Relaxed structures from a DFT study of Ta on Si's site at the Si core of the basal 90° Shockley partial in SiC (P63mc)

They can include metastable forms and reference structures, such as a clean host or a free molecule. Learned potentials proposed many of the starting structures, and made any amorphous part.

The defect in the dipole's cell (C448Si447Ta, charge +1), relaxed in r2SCAN:
896
Lattice="19.5527 -20.1928 -1.5565 17.7566 20.1928 1.5522 0 0 12.3107" pbc="T T T"
Si 8.975 -2.387 -0.185
C 8.891 -5.505 -0.063
C 17.582 -17.965 -0.013
Si 19.374 -17.341 -0.009
C 19.456 -15.449 -0.01
Si 15.94 -14.796 -0.011
Si 21.245 -14.823 -0.011
C 15.969 -12.907 -0.011
C 21.284 -12.92 -0.013
Si 14.205 -12.276 -0.011
Si 19.512 -12.288 -0.012
Si 24.853 -12.31 -0.02
C 14.204 -10.404 -0.012
C 19.52 -10.396 -0.011
C 24.866 -10.395 -0.015
Si 12.428 -9.791 -0.013
Si 17.741 -9.767 -0.011
Si 23.083 -9.757 -0.012
Si 28.435 -9.764 -0.016
C 12.411 -7.918 -0.019
C 17.719 -7.874 -0.01
C 23.075 -7.843 -0.01
C 28.447 -7.828 -0.009
Si 8.884 -7.353 -0.035
Si 14.17 -7.284 -0.012
Si 19.486 -7.242 -0.009
Si 24.855 -7.203 -0.008
Si 30.247 -7.218 -0.013
C 14.128 -5.407 -0.009
C 19.432 -5.351 -0.008
C 24.824 -5.284 -0.005
C 30.282 -5.304 -0.012
Si 10.645 -4.888 -0.019
Si 5.413 -4.812 -0.021
Si 15.871 -4.749 -0.006
Si 21.194 -4.706 -0.008
Si 32.107 -4.699 -0.007
Si 26.608 -4.642 0.04
C 10.653 -3.057 -0.009
C 5.495 -2.926 -0.019
C 15.77 -2.858 0.001
C 21.075 -2.809 -0.009
C 32.215 -2.794 -0.002
Si 13.985 -2.254 0.003
Si 3.796 -2.238 0.011
Si 19.252 -2.196 -0.005
Si 24.581 -2.098 0.018
Si 30.453 -2.124 -0.014
C 13.781 -0.367 0.027
C 19.045 -0.311 -0.002
C 36.019 -0.304 -0.005
C 4.059 -0.345 0.071
Si 5.935 0.244 0.123
Si 11.988 0.228 0.07
C 26.497 -2.696 0.159
Si 27.142 0.563 0.401
Si 9.405 0.204 1.201
C 8.074 -3.028 1.363
Si 25.05 0.542 1.413
C 8.966 2.096 1.413
C 20.234 -17.979 1.533
C 22.121 -15.465 1.529
C 16.806 -15.434 1.527
Si 23.921 -14.85 1.521
Si 18.585 -14.808 1.527
C 13.325 -12.885 1.528
C 18.623 -12.913 1.527
C 23.954 -12.937 1.521
Si 16.856 -12.282 1.527
Si 22.178 -12.295 1.525
C 11.548 -10.412 1.527
C 16.859 -10.399 1.527
C 22.191 -10.393 1.527
C 27.541 -10.406 1.522
Si 9.772 -9.807 1.524
Si 15.083 -9.778 1.527
Si 20.407 -9.763 1.528
Si 25.761 -9.756 1.525
C 9.765 -7.944 1.512
C 15.062 -7.895 1.526
C 20.39 -7.861 1.529
C 25.763 -7.829 1.529
Si 11.529 -7.326 1.526
Si 16.822 -7.258 1.529
Si 22.164 -7.226 1.53
Si 27.552 -7.193 1.534
C 6.259 -5.456 1.516
C 11.509 -5.465 1.529
C 16.77 -5.372 1.532
C 22.115 -5.329 1.531
C 27.561 -5.264 1.545
Si 8.032 -4.877 1.457
Si 13.24 -4.788 1.529
Si 18.521 -4.726 1.532
Si 23.884 -4.674 1.536
Si 29.397 -4.664 1.532
C 2.896 -2.871 1.542
C 13.166 -2.897 1.541
C 18.406 -2.833 1.535
C 23.754 -2.777 1.543
C 29.471 -2.762 1.528
Si 6.376 -2.358 1.526
Si 11.395 -2.311 1.526
Si 16.602 -2.216 1.542
Si 21.915 -2.171 1.538
Si 33.149 -2.176 1.536
C 21.676 -0.29 1.535
C 33.371 -0.283 1.504
Si 19.876 0.332 1.543
Si 35.173 0.337 1.526
Si 29.936 0.394 1.525
C 14.377 2.178 1.55
C 19.715 2.223 1.543
Si 5.184 2.797 1.544
Si 10.75 2.757 1.515
Si 16.147 2.822 1.546
Si 21.456 2.871 1.543
Si 31.861 2.893 1.545
C 5.249 4.699 1.535
C 10.686 4.66 1.53
C 16.064 4.713 1.543
C 21.39 4.753 1.547
C 31.92 4.777 1.543
Si 7.057 5.308 1.508
Si 12.467 5.315 1.539
Si 17.833 5.357 1.543
Si 28.424 5.459 1.549
C 7.078 7.231 1.526
C 12.443 7.226 1.54
C 17.797 7.251 1.543
C 23.116 7.287 1.549
C 28.425 7.32 1.543
Si 10.655 7.852 1.537
Si 16.012 7.869 1.543
Si 21.339 7.891 1.545
Si 26.649 7.917 1.549
C 10.66 9.772 1.541
C 16.008 9.764 1.544
C 21.329 9.767 1.543
C 26.644 9.776 1.539
Si 14.232 10.399 1.544
Si 19.559 10.397 1.544
Si 24.867 10.384 1.541
C 14.257 12.306 1.547
C 19.574 12.287 1.544
C 24.867 12.251 1.535
Si 16.047 12.927 1.547
Si 21.35 12.899 1.542
C 16.105 14.822 1.55
C 21.393 14.781 1.543
Si 17.902 15.449 1.55
Si 27.687 -2.083 1.648
C 11.154 -0.422 1.592
C 1.35 -0.316 1.551
C 16.385 -0.331 1.559
Si 3.158 0.303 1.568
Si 14.563 0.285 1.583
C 3.355 2.195 1.551
C 30.083 2.284 1.558
C 24.902 2.392 1.552
Si 26.654 3.002 1.61
C 26.66 4.85 1.575
Si 23.139 5.411 1.555
C 18.017 17.345 1.556
Si 16.273 17.993 1.554
C 28.155 -0.235 1.735
C 6.748 -0.522 1.758
C 8.278 -0.527 2.472
Si 8.81 -2.358 2.906
Si 8.883 -7.34 3.046
C 8.88 -5.48 3.02
Si 10.618 -4.832 3.049
Si 24.672 -2.115 3.046
C 30.824 -0.251 3.016
C 24.399 -0.235 3.004
Si 7.942 2.719 2.971
C 7.954 4.643 3.026
C 17.577 -17.965 3.066
Si 19.37 -17.341 3.069
C 19.453 -15.448 3.067
Si 15.95 -14.783 3.067
Si 21.242 -14.822 3.066
C 15.976 -12.899 3.067
C 21.282 -12.919 3.064
Si 14.208 -12.278 3.069
Si 19.511 -12.288 3.066
Si 24.855 -12.312 3.058
C 14.206 -10.406 3.067
C 19.52 -10.396 3.067
C 24.867 -10.397 3.063
Si 12.431 -9.796 3.065
Si 17.74 -9.768 3.067
Si 23.084 -9.756 3.065
Si 28.435 -9.763 3.064
C 12.417 -7.928 3.06
C 17.718 -7.875 3.068
C 23.077 -7.843 3.067
C 28.445 -7.83 3.073
Si 14.172 -7.285 3.063
Si 19.486 -7.243 3.068
Si 24.858 -7.2 3.068
Si 30.241 -7.211 3.075
C 14.131 -5.408 3.064
C 19.431 -5.353 3.071
C 24.832 -5.284 3.068
C 30.269 -5.291 3.084
Si 5.414 -4.818 3.065
Si 15.87 -4.747 3.071
Si 21.192 -4.708 3.071
Si 32.1 -4.701 3.075
Si 26.622 -4.623 3.078
C 5.501 -2.94 3.073
C 10.576 -2.938 3.056
C 15.766 -2.854 3.078
C 21.069 -2.815 3.074
C 32.196 -2.805 3.079
C 26.573 -2.688 3.085
Si 3.792 -2.247 3.08
Si 13.975 -2.248 3.085
Si 19.251 -2.198 3.076
Si 30.431 -2.114 3.074
C 13.695 -0.366 3.14
C 3.977 -0.349 3.11
C 19.036 -0.315 3.074
C 36.009 -0.302 3.077
Si 5.769 0.241 3.146
Si 0.512 0.322 3.094
Si 17.236 0.312 3.087
Si 22.537 0.365 3.052
Si 32.572 0.361 3.053
C 6.069 2.132 3.067
C 11.659 2.12 3.086
C 17.064 2.205 3.082
C 22.347 2.249 3.082
C 32.711 2.253 3.077
Si 2.49 2.831 3.093
Si 13.449 2.782 3.089
Si 18.816 2.846 3.08
Si 24.061 2.936 3.105
Si 34.489 2.871 3.077
Si 29.277 2.999 3.094
C 13.375 4.681 3.08
C 18.736 4.732 3.082
C 24.026 4.804 3.102
C 29.298 4.848 3.083
Si 9.758 5.278 3.065
Si 15.154 5.335 3.082
Si 20.494 5.377 3.084
Si 25.778 5.449 3.11
Si 31.07 5.435 3.082
C 9.758 7.209 3.075
C 15.121 7.238 3.082
C 20.461 7.264 3.083
C 25.768 7.312 3.092
Si 7.978 7.862 3.069
Si 13.333 7.858 3.081
Si 18.681 7.879 3.082
Si 23.992 7.907 3.087
Si 29.31 7.918 3.083
C 13.334 9.765 3.083
C 18.673 9.765 3.082
C 23.983 9.771 3.08
Si 11.557 10.413 3.082
Si 16.9 10.398 3.083
Si 22.211 10.392 3.081
C 11.575 12.337 3.088
C 16.923 12.296 3.085
C 22.219 12.271 3.08
Si 13.376 12.944 3.086
Si 18.704 12.918 3.084
Si 23.992 12.869 3.074
C 13.425 14.845 3.09
C 18.76 14.807 3.087
Si 20.546 15.428 3.085
Si 15.237 15.464 3.09
C 15.351 17.363 3.094
Si 18.922 17.979 3.096
Si 11.817 0.219 3.187
C 27.523 2.378 3.15
Si 27.876 0.571 3.451
Si 8.34 0.213 4.293
C 8.06 -3.007 4.496
Si 29.975 0.539 4.473
C 8.795 2.082 4.503
C 20.233 -17.978 4.607
Si 22.04 -17.358 4.61
C 22.12 -15.463 4.603
C 16.804 -15.436 4.606
Si 18.585 -14.81 4.607
Si 23.92 -14.849 4.596
C 13.321 -12.892 4.607
C 18.623 -12.913 4.606
C 23.954 -12.936 4.597
Si 16.856 -12.282 4.607
Si 22.178 -12.295 4.602
C 11.549 -10.413 4.604
C 16.859 -10.399 4.607
C 22.191 -10.393 4.604
C 27.539 -10.408 4.599
Si 9.773 -9.808 4.599
Si 15.083 -9.776 4.605
Si 20.408 -9.761 4.605
Si 25.761 -9.755 4.602
C 9.766 -7.946 4.584
C 15.061 -7.893 4.604
C 20.392 -7.859 4.607
C 25.762 -7.827 4.607
Si 11.528 -7.324 4.59
Si 16.821 -7.258 4.606
Si 22.168 -7.223 4.607
Si 27.546 -7.182 4.612
C 6.26 -5.462 4.597
C 11.507 -5.46 4.582
C 16.768 -5.372 4.609
C 22.123 -5.323 4.608
C 27.538 -5.244 4.624
Si 8.023 -4.868 4.556
Si 13.246 -4.799 4.603
Si 18.52 -4.727 4.61
Si 23.899 -4.668 4.606
Si 29.345 -4.609 4.608
C 2.9 -2.865 4.621
C 13.18 -2.919 4.613
C 18.402 -2.834 4.613
C 23.805 -2.764 4.599
C 29.344 -2.632 4.605
Si 11.414 -2.365 4.626
Si 6.38 -2.299 4.609
Si 16.603 -2.217 4.617
Si 21.938 -2.171 4.603
Si 33.143 -2.176 4.609
C 1.366 -0.317 4.641
C 16.398 -0.331 4.624
C 21.683 -0.292 4.581
C 33.367 -0.284 4.607
Si 14.588 0.287 4.64
Si 19.879 0.33 4.602
Si 35.168 0.337 4.617
Si 25.109 0.392 4.601
C 3.37 2.19 4.635
C 14.393 2.18 4.623
C 19.713 2.222 4.617
C 24.953 2.287 4.634
C 30.14 2.387 4.622
Si 10.681 2.684 4.598
Si 5.204 2.783 4.628
Si 16.154 2.825 4.621
Si 21.453 2.869 4.618
Si 31.893 2.936 4.618
C 10.653 4.62 4.61
C 5.256 4.689 4.615
C 16.068 4.714 4.62
C 21.388 4.753 4.622
C 31.94 4.806 4.619
Si 7.064 5.294 4.588
Si 12.45 5.295 4.616
Si 17.835 5.358 4.62
Si 23.135 5.42 4.629
Si 28.424 5.447 4.632
C 7.08 7.224 4.604
C 12.435 7.215 4.618
C 17.798 7.252 4.621
C 23.113 7.292 4.625
C 28.425 7.314 4.624
Si 10.652 7.852 4.614
Si 16.013 7.869 4.62
Si 21.337 7.893 4.622
Si 26.65 7.915 4.628
C 10.658 9.772 4.619
C 16.009 9.764 4.621
C 21.328 9.768 4.62
C 26.643 9.774 4.617
Si 14.233 10.401 4.621
Si 19.558 10.397 4.621
Si 24.869 10.386 4.618
C 14.257 12.308 4.624
C 19.574 12.286 4.622
C 24.868 12.255 4.612
Si 16.047 12.928 4.624
Si 21.349 12.898 4.62
C 16.105 14.822 4.627
C 21.393 14.779 4.622
Si 17.902 15.45 4.627
C 18.016 17.348 4.634
Si 16.27 17.994 4.633
Si 27.386 -2.06 4.674
C 6.596 -0.402 4.688
Si 3.185 0.299 4.667
Si 26.663 2.976 4.678
C 26.66 4.834 4.651
C 11.023 -0.535 4.836
C 26.888 -0.232 4.798
C 9.482 -0.555 5.513
Si 8.975 -2.387 5.971
C 17.582 -17.965 6.142
Si 19.374 -17.341 6.146
C 19.455 -15.449 6.145
Si 15.939 -14.796 6.145
Si 21.245 -14.823 6.144
C 15.969 -12.907 6.144
C 21.284 -12.92 6.142
Si 14.205 -12.276 6.144
Si 19.512 -12.288 6.144
Si 24.853 -12.31 6.135
C 14.204 -10.404 6.143
C 19.52 -10.396 6.144
C 24.866 -10.396 6.141
Si 12.428 -9.792 6.142
Si 17.741 -9.767 6.145
Si 23.083 -9.756 6.143
Si 28.435 -9.764 6.139
C 12.411 -7.918 6.137
C 17.719 -7.874 6.145
C 23.076 -7.843 6.146
C 28.445 -7.831 6.145
Si 8.884 -7.353 6.121
Si 14.169 -7.284 6.143
Si 19.487 -7.242 6.146
Si 24.857 -7.199 6.146
Si 30.241 -7.212 6.137
C 8.891 -5.505 6.093
C 14.128 -5.407 6.147
C 19.433 -5.351 6.147
C 30.267 -5.292 6.133
Si 10.645 -4.888 6.136
Si 5.413 -4.812 6.134
Si 15.871 -4.749 6.149
Si 21.194 -4.707 6.145
Si 32.093 -4.694 6.142
C 10.653 -3.057 6.146
C 5.496 -2.926 6.137
C 21.074 -2.811 6.141
C 32.176 -2.787 6.138
Si 19.253 -2.197 6.148
Si 30.392 -2.111 6.122
C 24.225 -0.258 6.104
C 36.018 -0.304 6.149
C 30.646 -0.22 6.079
Si 22.477 0.355 6.129
Si 32.506 0.371 6.125
C 11.686 2.121 6.141
Si 7.953 2.723 6.09
C 7.957 4.646 6.125
Si 9.758 5.282 6.144
Si 7.978 7.862 6.146
C 24.829 -5.282 6.152
Si 26.619 -4.623 6.181
C 15.769 -2.858 6.156
C 26.566 -2.686 6.24
Si 13.984 -2.255 6.158
Si 3.797 -2.238 6.166
Si 24.63 -2.11 6.165
C 13.78 -0.367 6.182
C 4.059 -0.345 6.227
C 19.045 -0.312 6.152
Si 11.987 0.228 6.226
Si 0.507 0.323 6.167
Si 17.231 0.312 6.165
C 6.1 2.141 6.183
C 17.061 2.204 6.162
C 22.339 2.249 6.153
C 32.699 2.255 6.156
C 27.511 2.354 6.23
Si 13.461 2.794 6.153
Si 18.816 2.843 6.158
Si 24.057 2.939 6.155
Si 29.267 2.946 6.177
Si 34.485 2.868 6.158
C 13.379 4.688 6.155
C 18.736 4.73 6.159
C 24.023 4.805 6.16
C 29.291 4.816 6.17
Si 15.157 5.338 6.157
Si 20.494 5.376 6.161
Si 25.778 5.444 6.183
Si 31.063 5.424 6.16
C 9.758 7.21 6.152
C 15.123 7.24 6.158
C 20.461 7.263 6.161
C 25.768 7.309 6.169
Si 13.334 7.857 6.156
Si 18.681 7.879 6.16
Si 23.992 7.906 6.163
Si 29.31 7.919 6.16
C 13.335 9.763 6.158
C 18.673 9.765 6.16
C 23.984 9.771 6.157
Si 11.558 10.411 6.158
Si 16.901 10.398 6.16
Si 22.212 10.391 6.159
C 11.579 12.33 6.162
C 16.923 12.296 6.162
C 22.219 12.27 6.158
Si 13.376 12.944 6.163
Si 18.705 12.918 6.162
Si 23.993 12.866 6.153
C 13.426 14.844 6.167
C 18.761 14.808 6.164
Si 20.546 15.43 6.163
Si 15.236 15.463 6.166
C 15.346 17.362 6.169
Si 18.925 17.98 6.175
Si 5.936 0.244 6.278
Si 27.159 0.542 6.525
Si 9.405 0.204 7.356
C 8.074 -3.028 7.518
Si 8.032 -4.877 7.613
Si 25.064 0.542 7.559
C 8.966 2.096 7.568
C 20.234 -17.98 7.688
C 22.121 -15.465 7.684
C 16.806 -15.434 7.683
Si 23.921 -14.85 7.677
Si 18.585 -14.809 7.683
C 13.324 -12.886 7.684
C 18.623 -12.913 7.682
C 23.954 -12.937 7.676
Si 16.856 -12.283 7.682
Si 22.178 -12.296 7.68
C 11.548 -10.413 7.682
C 16.859 -10.4 7.682
C 22.191 -10.393 7.682
C 27.541 -10.407 7.677
Si 9.772 -9.807 7.679
Si 15.083 -9.778 7.682
Si 20.407 -9.763 7.683
Si 25.761 -9.756 7.679
C 9.765 -7.944 7.667
C 15.062 -7.895 7.681
C 20.39 -7.862 7.685
C 25.763 -7.83 7.684
Si 11.529 -7.326 7.681
Si 16.822 -7.258 7.684
Si 22.164 -7.227 7.684
Si 27.552 -7.195 7.687
C 6.259 -5.456 7.671
C 11.509 -5.465 7.684
C 16.77 -5.372 7.687
C 22.114 -5.33 7.686
C 27.561 -5.268 7.699
Si 13.24 -4.788 7.685
Si 18.521 -4.727 7.686
Si 23.882 -4.676 7.684
Si 29.397 -4.665 7.686
C 2.896 -2.871 7.696
C 13.166 -2.897 7.697
C 18.405 -2.833 7.688
C 23.752 -2.779 7.682
C 29.472 -2.765 7.692
Si 6.376 -2.358 7.681
Si 11.395 -2.311 7.681
Si 16.602 -2.217 7.696
Si 21.915 -2.172 7.682
Si 33.149 -2.176 7.673
Si 27.684 -2.093 7.722
C 11.154 -0.422 7.747
C 1.35 -0.316 7.706
C 16.385 -0.331 7.713
C 21.677 -0.29 7.682
C 33.369 -0.283 7.655
Si 3.158 0.303 7.723
Si 14.563 0.285 7.738
Si 19.878 0.332 7.693
Si 35.172 0.337 7.679
Si 29.934 0.393 7.678
C 3.355 2.195 7.706
C 14.377 2.178 7.705
C 19.716 2.223 7.696
C 30.082 2.283 7.715
C 24.903 2.391 7.71
Si 5.184 2.797 7.699
Si 10.75 2.757 7.67
Si 16.147 2.822 7.701
Si 21.456 2.871 7.693
Si 31.861 2.893 7.7
C 5.249 4.699 7.691
C 10.686 4.66 7.686
C 16.064 4.713 7.698
C 21.39 4.753 7.7
C 26.662 4.845 7.733
C 31.92 4.776 7.699
Si 7.057 5.308 7.663
Si 12.467 5.315 7.694
Si 17.833 5.357 7.698
Si 23.139 5.411 7.705
Si 28.424 5.457 7.705
C 7.078 7.231 7.682
C 12.443 7.226 7.696
C 17.797 7.251 7.698
C 23.116 7.286 7.702
C 28.425 7.319 7.699
Si 10.655 7.851 7.692
Si 16.012 7.869 7.698
Si 21.339 7.89 7.7
Si 26.65 7.917 7.704
C 10.659 9.771 7.696
C 16.009 9.763 7.699
C 21.329 9.767 7.698
C 26.644 9.776 7.694
Si 14.232 10.399 7.698
Si 19.559 10.397 7.699
Si 24.867 10.384 7.696
C 14.257 12.305 7.7
C 19.575 12.287 7.7
C 24.867 12.251 7.691
Si 16.047 12.927 7.701
Si 21.35 12.899 7.697
C 16.105 14.821 7.702
C 21.394 14.781 7.698
Si 17.902 15.449 7.704
C 18.017 17.345 7.709
Si 16.273 17.994 7.704
Si 26.655 2.994 7.757
C 6.748 -0.522 7.913
C 28.154 -0.242 7.888
C 8.278 -0.527 8.627
Si 8.81 -2.358 9.061
Si 7.942 2.719 9.127
C 17.578 -17.965 9.221
Si 19.371 -17.341 9.225
C 19.453 -15.448 9.222
Si 15.949 -14.785 9.223
Si 21.242 -14.822 9.221
C 15.975 -12.901 9.223
C 21.282 -12.92 9.22
Si 14.207 -12.279 9.224
Si 19.511 -12.288 9.222
Si 24.855 -12.312 9.213
C 14.206 -10.407 9.222
C 19.519 -10.396 9.222
C 24.868 -10.396 9.219
Si 12.431 -9.796 9.22
Si 17.74 -9.768 9.222
Si 23.083 -9.758 9.221
Si 28.435 -9.764 9.219
C 12.417 -7.928 9.215
C 17.718 -7.875 9.223
C 23.075 -7.845 9.223
C 28.447 -7.828 9.228
Si 8.883 -7.34 9.201
Si 14.172 -7.285 9.219
Si 19.485 -7.243 9.223
Si 24.855 -7.206 9.222
Si 30.248 -7.219 9.226
C 8.88 -5.481 9.175
C 14.131 -5.408 9.22
C 19.431 -5.353 9.226
C 24.824 -5.291 9.224
C 30.284 -5.305 9.229
Si 5.413 -4.818 9.22
Si 10.618 -4.832 9.205
Si 15.87 -4.747 9.226
Si 21.191 -4.708 9.224
Si 32.114 -4.706 9.223
Si 26.608 -4.649 9.215
C 5.501 -2.94 9.228
C 10.576 -2.938 9.211
C 15.766 -2.854 9.233
C 21.068 -2.814 9.224
C 32.235 -2.812 9.219
C 26.5 -2.709 9.163
Si 3.791 -2.247 9.236
Si 13.975 -2.248 9.24
Si 19.25 -2.198 9.228
Si 24.622 -2.105 9.189
Si 30.489 -2.128 9.209
C 19.036 -0.314 9.227
C 30.826 -0.257 9.17
C 36.009 -0.303 9.23
C 24.384 -0.226 9.155
Si 0.512 0.322 9.248
Si 17.236 0.312 9.24
Si 22.525 0.37 9.2
Si 32.575 0.359 9.207
C 6.069 2.132 9.222
C 11.659 2.12 9.241
C 17.063 2.205 9.237
C 22.341 2.253 9.236
C 32.711 2.251 9.232
Si 2.49 2.831 9.248
Si 13.449 2.782 9.245
Si 18.815 2.846 9.234
Si 34.489 2.87 9.232
Si 29.28 2.998 9.25
C 7.954 4.643 9.181
C 13.375 4.681 9.236
C 18.736 4.732 9.236
C 29.298 4.846 9.24
Si 9.758 5.278 9.22
Si 15.154 5.335 9.237
Si 20.494 5.378 9.238
Si 31.07 5.434 9.238
C 9.758 7.208 9.23
C 15.121 7.238 9.237
C 20.461 7.264 9.238
C 25.768 7.312 9.247
Si 7.978 7.862 9.224
Si 13.333 7.858 9.237
Si 18.681 7.879 9.237
Si 23.991 7.907 9.241
Si 29.309 7.918 9.238
C 13.334 9.765 9.238
C 18.673 9.765 9.237
C 23.983 9.771 9.235
Si 11.557 10.413 9.234
Si 16.9 10.398 9.238
Si 22.211 10.392 9.236
C 11.576 12.337 9.236
C 16.923 12.296 9.239
C 22.219 12.271 9.236
Si 13.376 12.944 9.236
Si 18.704 12.918 9.239
Si 23.992 12.869 9.229
C 13.425 14.845 9.235
C 18.76 14.807 9.241
Si 20.546 15.428 9.24
Si 15.237 15.464 9.239
C 15.35 17.363 9.238
Si 18.922 17.979 9.249
C 13.695 -0.366 9.295
C 3.976 -0.349 9.265
Si 5.769 0.241 9.301
Si 11.817 0.219 9.342
C 27.525 2.376 9.311
Si 24.052 2.947 9.252
C 24.022 4.81 9.254
Si 25.777 5.449 9.263
Si 27.864 0.567 9.591
Si 8.34 0.213 10.448
Si 29.981 0.52 10.635
C 9.766 -7.946 10.74
Si 11.528 -7.324 10.745
C 11.507 -5.46 10.737
Si 8.023 -4.868 10.712
C 8.06 -3.007 10.651
C 21.677 -0.288 10.735
C 8.795 2.082 10.658
Si 7.064 5.294 10.743
C 20.233 -17.978 10.763
Si 22.04 -17.358 10.766
C 22.12 -15.463 10.759
C 16.804 -15.436 10.762
Si 18.585 -14.81 10.762
Si 23.92 -14.849 10.752
C 13.321 -12.893 10.763
C 18.622 -12.914 10.761
C 23.954 -12.936 10.752
Si 16.856 -12.283 10.762
Si 22.178 -12.296 10.758
C 11.549 -10.412 10.759
C 16.859 -10.399 10.762
C 22.191 -10.393 10.76
C 27.54 -10.408 10.754
Si 9.773 -9.808 10.754
Si 15.083 -9.776 10.76
Si 20.407 -9.762 10.761
Si 25.762 -9.755 10.758
C 15.061 -7.893 10.76
C 20.391 -7.86 10.762
C 25.765 -7.823 10.762
Si 16.821 -7.257 10.762
Si 22.166 -7.224 10.762
Si 27.552 -7.183 10.767
C 6.26 -5.462 10.753
C 16.769 -5.372 10.764
C 22.12 -5.324 10.763
C 27.55 -5.214 10.778
Si 13.247 -4.799 10.759
Si 18.52 -4.727 10.765
Si 23.892 -4.67 10.761
Si 29.402 -4.636 10.762
C 2.898 -2.865 10.776
C 13.18 -2.919 10.768
C 18.404 -2.833 10.768
C 23.789 -2.763 10.753
C 29.525 -2.698 10.755
Si 11.414 -2.365 10.781
Si 6.38 -2.299 10.764
Si 16.604 -2.217 10.772
Si 21.923 -2.168 10.757
Si 33.159 -2.179 10.764
Ta 27.473 -2.059 10.822
C 6.596 -0.402 10.843
C 1.365 -0.317 10.796
C 16.399 -0.331 10.779
C 33.371 -0.285 10.762
Si 3.185 0.298 10.822
Si 14.589 0.287 10.796
Si 19.874 0.332 10.757
Si 35.171 0.337 10.772
Si 25.043 0.437 10.756
C 3.37 2.19 10.79
C 14.393 2.18 10.778
C 19.71 2.223 10.772
C 24.931 2.314 10.788
C 30.134 2.373 10.778
Si 10.681 2.684 10.754
Si 5.204 2.783 10.783
Si 16.155 2.825 10.776
Si 21.448 2.873 10.773
Si 31.892 2.93 10.774
Si 26.656 2.977 10.836
C 10.653 4.62 10.765
C 5.256 4.689 10.771
C 16.069 4.714 10.775
C 21.387 4.755 10.777
C 26.657 4.833 10.806
C 31.937 4.801 10.775
Si 12.45 5.295 10.771
Si 17.836 5.358 10.775
Si 23.133 5.424 10.783
Si 28.423 5.447 10.788
C 7.08 7.224 10.759
C 12.435 7.215 10.773
C 17.798 7.252 10.776
C 23.112 7.294 10.78
C 28.424 7.313 10.779
Si 10.653 7.852 10.769
Si 16.013 7.869 10.775
Si 21.336 7.894 10.778
Si 26.65 7.916 10.782
C 10.659 9.772 10.773
C 16.009 9.764 10.776
C 21.327 9.769 10.776
C 26.643 9.774 10.772
Si 14.233 10.401 10.775
Si 19.558 10.397 10.776
Si 24.868 10.386 10.773
C 14.256 12.309 10.777
C 19.574 12.287 10.777
C 24.868 12.255 10.767
Si 16.047 12.928 10.778
Si 21.349 12.898 10.776
C 16.104 14.823 10.779
C 21.393 14.779 10.777
Si 17.902 15.45 10.781
C 18.016 17.349 10.787
Si 16.27 17.994 10.783
C 11.023 -0.535 10.991
C 26.796 -0.146 10.958
C 9.482 -0.555 11.668
C 30.658 -0.229 12.24
Si 7.953 2.723 12.246
C 24.204 -0.248 12.265
Si 0.507 0.323 12.323
Si 17.23 0.312 12.322
Si 22.458 0.361 12.29
Si 32.515 0.369 12.282
C 6.1 2.141 12.339
C 11.686 2.121 12.297
C 17.061 2.204 12.318
C 22.331 2.253 12.31
C 32.7 2.253 12.312
Si 13.461 2.794 12.308
Si 18.815 2.844 12.315
Si 29.267 2.946 12.334
Si 34.486 2.867 12.314
Si 24.046 2.951 12.315
C 7.957 4.646 12.281
C 13.38 4.688 12.311
C 18.736 4.73 12.315
C 24.02 4.812 12.318
C 29.291 4.815 12.324
Si 9.758 5.282 12.299
Si 15.157 5.338 12.312
Si 20.494 5.377 12.317
Si 25.776 5.447 12.338
Si 31.063 5.423 12.316
C 9.759 7.211 12.307
C 15.123 7.239 12.313
C 20.461 7.264 12.317
C 25.767 7.311 12.323
Si 7.978 7.862 12.301
Si 13.334 7.857 12.311
Si 18.681 7.879 12.316
Si 23.991 7.907 12.319
Si 29.31 7.919 12.316
C 13.336 9.763 12.313
C 18.673 9.765 12.315
C 23.983 9.771 12.313
Si 11.559 10.409 12.313
Si 16.9 10.398 12.316
Si 22.211 10.392 12.314
C 11.581 12.327 12.318
C 16.922 12.297 12.317
C 22.219 12.27 12.313
Si 13.378 12.942 12.319
Si 18.704 12.918 12.317
Si 23.993 12.866 12.308
C 13.431 14.843 12.322
C 18.76 14.809 12.319
Si 20.546 15.43 12.318
Si 15.241 15.463 12.321
C 15.357 17.361 12.324
Si 18.923 17.98 12.33
C 27.509 2.36 12.388
